DFT results

## triclinic PtAuSnGe7 in P1
PET-MAD-S 1.6 (machine-learned potential) results
mean atomic volume: 19.2 A^3/atom